{"compound": "threefold-coordinated C atom (Si_3≡C•) near the interface of SiO₂ on polar 4H-SiC faces", "system": "0.8 Å into the 4H-SiC from interface 2, the C face, (000-1), of 4H-SiC against SiO2, total charge 0, reaction: among the atoms of C• + HCl, a step that breaks Cl-H and forms Si-Cl and O-H", "method": "r²SCAN+rVV10", "remark": "one path at one site in one model; a more direct path may be much lower; not checked against measurements", "relative energy of the transition state (zero: separated neutral dangling bond and HCl gas molecule) [eV]": 1.41}
{"compound": "Si dangling bond (three O back bonds) near the SiO₂/Si(001) interface (model 2)", "system": "2.6 Å into the amorphous SiO2 from interface 1, total charge 0, reaction: among the atoms of Si• + HCl, a step that breaks H-Cl and Si-H and forms Si-H and Si-Cl", "method": "r2SCAN meta-GGA", "remark": "one path at one site in one model; a more direct path may be much lower; not checked against measurements", "relative energy of the transition state (zero: separated neutral dangling bond and HCl gas molecule) [eV]": 0.63}
{"compound": "dangling bond of N3≡Si• type near the Si₃N₄ interface with both polar faces of Al₀.₂₅Ga₀.₇₅N", "system": "1.0 Å into the amorphous Si3N4 from interface 2, the N face, (000-1), of Al0.25Ga0.75N against Si3N4, total charge 0, reaction: among the atoms of Si• + HCl, a step that breaks N-Si and Si-H and forms N-H and Si-Cl", "method": "LC-ωPBE", "remark": "one path at one site in one model; a more direct path may be much lower; the dangling bond's spin starts on another atom; not checked against measurements", "relative energy of the transition state (zero: separated neutral dangling bond and HCl gas molecule) [eV]": 1.24}
{"compound": "•Si≡O3 defect near the interface of SiO₂ on Si-strained Si₀.₇₅Ge₀.₂₅(001)", "system": "3.6 Å into the amorphous SiO2 from interface 2, total charge 0, reaction: Si• + HCl → Si-Cl + H", "method": "r²SCAN+rVV10", "remark": "one path at one site in one model; the released atom ends up bonded, not free; an end point may not be fully relaxed; more than one step, with one saddle converged; not checked against measurements", "relative energy of the transition state (zero: separated neutral dangling bond and HCl gas molecule) [eV]": -0.11}
{"compound": "an As dangling bond (backed by one As, one Ga and one In) near the interface of Al2O3 on As-terminated In0.5Ga0.5As(001)", "system": "1.4 Å into the In0.5Ga0.5As from interface 2, the lower As-terminated (001) face of In0.5Ga0.5As against Al2O3, total charge 0, reaction: among the atoms of As• + HCl, a step that breaks As-H and forms As-H", "method": "HSE06 hybrid DFT", "remark": "one path at one site in one model; a more direct path may be much lower; the dangling bond's spin starts on another atom; not checked against measurements", "relative energy of the transition state (zero: separated neutral dangling bond and HCl gas molecule) [eV]": 0.82}